DFT results

With GW (G0W0 from PBE), we obtain for monoclinic ScInAl2N4 (scandium indium aluminum nitride) [Pm, monoclinic] a calculated Eg (direct) of 3.448 eV.
Calculations on orthorhombic SiSn [Pmma, orthorhombic] (ε_biax = -1.6% in the (001) plane) with PBEsol yield a longest Si bond length in the first coordination shell of 2.574 Å and a strain perpendicular to the (001) plane of 1.389 %.
With PBE, we obtain for hexagonal Ni-In-Bi compound Ni8In3Bi [P-6m2, hexagonal] (under 1.5 GPa) an a-axis length of 4.334 Å, a unit-cell parameter c of 10.58 Å, a D_calc of 9.868 g/cc, a nearest-neighbor distance averaged over all atoms of 2.533 Å, a shortest In–neighbor distance in the first coordination shell of 2.502 Å and a longest In bond length in the first coordination shell of 2.821 Å.
With SevenNet-0 (machine-learned potential), we obtain for rhombohedral Hf3V2N5 (hafnium vanadium nitride) [R-3m, rhombohedral] (remark: without LO-TO splitting) an ω_max(Γ) of 564 cm-1.
With PBE, we obtain for alpha-AlF3 a unit-cell parameter c of 12.64 Å, a D_calc of 2.957 g/cc and a nearest-neighbor distance averaged over all atoms of 1.826 Å. As measured, it has a = 4.92, c = 12.48 Å (D0_14) and a density of 3.1 g/cm³ (trigonal).
Calculations on CuAu-ordered GaAlN2 (-3% uniaxial strain parallel to [001]) with PBEsol yield a total (electronic + ionic) dielectric constant of 9.3.
Calculations on tetragonal SnPbS2 (tin lead sulfide) [P4mm, tetragonal] with rev-vdW-DF2 yield a calculated electronic band gap of 0.43 eV. Experiment gives SnPbS2 (Pnma) an optical gap of 1.05 eV.
Calculations on orthorhombic Na2Bi2S3Se [Imm2, orthorhombic] (-3.6% strain along the [010] axis, no transverse cell relaxation) with HSE06@PBE yield a calculated electronic band gap of 0.86 eV.
With PBEsol, we obtain for a nanosheet of VMoS4 (vanadium molybdenum sulfide) (with the lattice vectors of NbMoS4) a DOS within ~0.2 eV of EF of 0.484 states/eV per atom.
With r2SCAN+rVV10, we obtain for SiC [P-6m2] (-1% uniaxial strain along [1-100]) a calculated electronic band gap of 2.10 eV. Experiment gives unstrained SiC (6H, P63mc) a band gap of 3.0 eV (300 K).
With GW (G0W0 from PBE), we obtain for trigonal ScGaSb2 (scandium gallium antimonide) [P3m1, trigonal] a calculated Eg (direct) of 1.129 eV.
With GFN1-xTB (tight binding), we obtain for CuAu-ordered Ga2AsP [P-4m2, tetragonal] (ε_biax = +3% in the (001) plane) a strain energy per atom of 11.47 meV/atom and an average in-plane stress (tensile positive) of 2.566 GPa.